Calculations on Cl replacing S (site 3 of 4) in TaSn$_3$S$_8$ in C2/m (1/24 substitution) with r2SCAN+D3(BJ) yield a length of lattice vector a of 13.36 angstrom, a b lattice parameter of 3.596 angstrom, a c-axis lattice parameter of 12.93 angstrom, an avg. dopant–NN distance (3 neighbors) of 2.768 angstrom and a change in average atomic volume of 1.002 %. With PET-MAD-S 1.6 (machine-learned potential), we obtain for a neutral Zn-on-Mg antisite defect in MgTiZn$_6$ in P4/mmm (32-atom host supercell, chemical potentials taken from the elemental phases) an E$_{form}$ of 0.31 eV. With MACE-MPA-0 (machine-learned potential), we obtain for PtCo3Si2 in Pmc21 a compression modulus of 236 GPa. Calculations on the (110) surface of Pd5Ni in P4/mmm (3.8 Å film) with GGA-PBEsol yield a largest on-site spin moment of 0.977 μB. With LDA, we obtain for a freestanding sheet of molybdenum ditelluride in P$\bar{6}$m2 (2L) (remark: doubtful) a directionally averaged hole effective mass (harmonic mean) of 6.061 m_e. With r²SCAN, we obtain for Pt$_8$CuAg$_3$Ga$_4$ in Immm a calculated energy band gap of 0.00 eV. Calculations on the Co$_2$GaGe$_2$ (0001) surface in P$\bar{3}$m1 (d$_{slab}$ = 18.9 Å) with GGA-PBEsol yield an electron work function of 4.72 eV. With HISS+SOC, we obtain for AgCdAlTe$_3$ in Cm a calculated minimum direct energy gap of 1.494 eV and a directionally averaged hole effective mass (harmonic mean) of 0.265 m_e. With r²SCAN, we obtain for Te replacing S (site 3 of 3) in enargite-type Cu$_3$SbS$_4$ (1/16 substitution) a substitutional energy of 0.81 eV. With PET-OMAD-S (machine-learned potential), we obtain for MgBeSi$_2$P$_4$ in I$\bar{4}$ a Hill-averaged shear modulus G$_H$ of 43.63 GPa, an E$_{VRH}$ of 111.6 GPa, an elastic stiffness constant C$_{11}$ of 124.1 GPa, an elastic stiffness constant C$_{12}$ of 63.00 GPa, an elastic stiffness constant C$_{13}$ of 64.68 GPa and an elastic stiffness constant C$_{33}$ of 126.1 GPa. With mBEEF, we obtain for SrZnGa in P6$_3$/mmc an electronic DOS in a window of about ±0.2 eV centered on the Fermi energy of 0.739 states/eV per atom. With BEEF-vdW, we obtain for a sheet of Hf4ZrS8Te2 in C2/m (1 layer) (remark: doubtful: it includes the strain energy of another functional's geometry) a heat of formation of -1.41 eV/atom. With r²SCAN, we obtain for Ga replacing Nb in D022 NbPd$_3$ in I4/mmm (1/9 substitution) a length of lattice vector a of 3.908 angstrom, a c-axis lattice parameter of 7.968 angstrom, an avg. dopant–NN distance (12 neighbors) of 2.787 angstrom and a change in average atomic volume of -0.368 %. Calculations on a neutral H interstitial in Ba$_2$AgZn$_3$In$_4$ in P$\bar{4}$m2 (30-atom host supercell, chemical potentials taken from the elemental phases) with r²SCAN yield an E$_{form}$ of -0.03 eV. With SOGGA, we obtain for the Ir$_2$RhCo$_3$ (11$\bar{2}$0) surface in P3m1 (d$_{slab}$ = 7.9 Å) (remark: doubtful: it includes the strain energy of another functional's geometry) an E$_{surf}$ of 2.97 J/m². With WC, we obtain for Zn replacing Cu in CuSnSb in F$\bar{4}$3m (1/8 substitution) (remark: doubtful: it includes the strain energy of another functional's geometry) a substitutional energy of 0.34 eV. With HSE06, we obtain for a neutral missing Pt atom (site 4 of 4) in Pt$_9$Zn$_2$Sn in P4/mmm (24-atom host supercell, chemical potentials taken from the elemental phases) (remark: doubtful: it includes the strain energy of another functional's geometry) an E$_{form}$ of 1.17 eV. With HSE06, we obtain for Au substituting for Rh (next to 5 Pt and 7 Rh) in Rh7Pt5 in C2/m (1 in 21) a substitutional energy of 0.82 eV. Calculations on the Ba$_3$Sr$_2$In$_4$ (10$\bar{1}$1) surface in P$\bar{3}$m1 (d$_{slab}$ = 18.4 Å) with GGA-PBEsol yield an electronic DOS in a window of about ±0.2 eV centered on the Fermi energy of 0.758 states/eV per atom. With r2SCAN+rVV10, we obtain for a neutral H interstitial in InAl$_5$As$_5$Sb in Cm (simulation box of 36 atoms) a calculated largest energy gap near the Fermi level of 1.381 eV and a calculated E$_{gap}$ (HOMO-LUMO) of 0.000 eV. Calculations on Na replacing Ca in CaHf$_3$N$_4$ in P6$_3$/mmc (1/6 substitution) with HSEsol yield an electronic DOS in a window of about ±0.4 eV centered on the Fermi energy of 0.186 states/eV per atom. Calculations on the (001) surface of NbVB in I4/mmm (6.5 Å film) with HSE06 yield an electronic DOS in a window of about ±0.2 eV centered on the Fermi energy of 0.581 states/eV per atom. With PBEsol+DMFT, we obtain for a (10$\bar{1}$0)-oriented slab of KCoCl$_3$ (thickness: approx. 12 Å, indexing: ordered cell, substitution: Rb for outermost K) a maximum long-time d-shell magnetic moment in the paramagnetic phase of 2.849 μB and a max. d-shell μ$_{inst}$ of 2.876 μB. With SevenNet-l3i5 (machine-learned potential), we obtain for Sb replacing Si (site 2 of 3) in MoNi$_2$Si$_3$ in R3m (1/12 substitution) a substitutional energy of 0.96 eV.